DFT results

LDA+SOC run on PtS2 (P-3m1), 2D form, layer count 3 finished: electron affinity = 5.07 eV
PBEsol run on La2GaAlO6 (I4/m), (100) surface, 5.4 Å film finished: electron affinity = 2.49 eV
PBE run on PbF2 (Fm-3m), (111) surface, 3.5 Å film finished: electron affinity = 3.30 eV
PBEsol run on SnSi2Ge3(100) surface (I-4m2), slab thickness 8.1 Å, H-passivated finished: electron affinity = 3.56 eV
MS2 run on Ga8Se5TeS2, 2D form (remark: doubtful) finished: electron affinity = 3.59 eV
HSE06@PBE run on ferroelectric LiNbO3 (R3c), (11-20) surface, 5.2 Å film finished: electron affinity = 2.08 eV [expt.: LiNbO3 (R3c): electron affinity 1.5 eV]
HSE06@PBE run on Ba6SiGeI4(010) surface (Fdd2), film 7.1 angstroms in thickness finished: electron affinity = 1.83 eV
PBE+D3(BJ) run on ordered InP0.5As0.5(11-20) surface (R3m), film 10.6 angstroms in thickness finished: electron affinity = 3.93 eV